r²SCAN run on RhV3Zr2 (R-3m) finished: plasma energy ħω_p = 2.95 eV, root-mean-square Fermi velocity = 3.49 ×10⁵ m/s, figure of merit ρ_0λ = 20.8 ×10⁻¹⁶ Ω m², lowest free-carrier plasma energy = 2.82 eV, plasma frequency along the direction where it is highest = 3.20 eV, resistivity scaling figure of merit ρλ for the best axis = 17.2 ×10⁻¹⁶ Ω m²
r²SCAN run on In3Zr12Hf (P4/mmm) finished: plasma energy ħω_p = 2.75 eV, root-mean-square Fermi velocity = 2.61 ×10⁵ m/s, figure of merit ρ_0λ = 18.1 ×10⁻¹⁶ Ω m², lowest free-carrier plasma energy = 2.39 eV, plasma frequency along the direction where it is highest = 2.91 eV, resistivity scaling figure of merit ρλ for the best axis = 15.9 ×10⁻¹⁶ Ω m²
r²SCAN run on InPd7 (I4/mmm) finished: plasma energy ħω_p = 4.80 eV, root-mean-square Fermi velocity = 3.23 ×10⁵ m/s, figure of merit ρ_0λ = 9.26 ×10⁻¹⁶ Ω m², lowest free-carrier plasma energy = 3.81 eV, plasma frequency along the direction where it is highest = 5.23 eV, resistivity scaling figure of merit ρλ for the best axis = 8.01 ×10⁻¹⁶ Ω m²
r²SCAN run on NbSiSb (P4/nmm) finished: plasma energy ħω_p = 2.31 eV, root-mean-square Fermi velocity = 4.88 ×10⁵ m/s, figure of merit ρ_0λ = 47.5 ×10⁻¹⁶ Ω m², lowest free-carrier plasma energy = 2.26 eV, plasma frequency along the direction where it is highest = 2.34 eV, resistivity scaling figure of merit ρλ for the best axis = 44.9 ×10⁻¹⁶ Ω m²
r²SCAN run on AlCr3Ta2 (R-3m) finished: plasma energy ħω_p = 4.26 eV, root-mean-square Fermi velocity = 4.15 ×10⁵ m/s, figure of merit ρ_0λ = 11.7 ×10⁻¹⁶ Ω m², lowest free-carrier plasma energy = 3.83 eV, plasma frequency along the direction where it is highest = 4.45 eV, resistivity scaling figure of merit ρλ for the best axis = 10.5 ×10⁻¹⁶ Ω m²
r²SCAN run on Mn5Si3 (I4mm) finished: plasma energy ħω_p = 1.77 eV, root-mean-square Fermi velocity = 1.54 ×10⁵ m/s, figure of merit ρ_0λ = 26.6 ×10⁻¹⁶ Ω m², lowest free-carrier plasma energy = 1.48 eV, plasma frequency along the direction where it is highest = 1.90 eV, resistivity scaling figure of merit ρλ for the best axis = 22.7 ×10⁻¹⁶ Ω m²
r²SCAN run on Pt4PdMg5 (P4/mmm) finished: plasma energy ħω_p = 7.06 eV, root-mean-square Fermi velocity = 12.3 ×10⁵ m/s, figure of merit ρ_0λ = 12.5 ×10⁻¹⁶ Ω m², lowest free-carrier plasma energy = 6.60 eV, plasma frequency along the direction where it is highest = 7.90 eV, resistivity scaling figure of merit ρλ for the best axis = 10.3 ×10⁻¹⁶ Ω m²
r²SCAN run on W3Cr (Fm-3m) finished: plasma energy ħω_p = 5.11 eV, root-mean-square Fermi velocity = 6.84 ×10⁵ m/s, figure of merit ρ_0λ = 14.1 ×10⁻¹⁶ Ω m², transport spin polarization = -40 %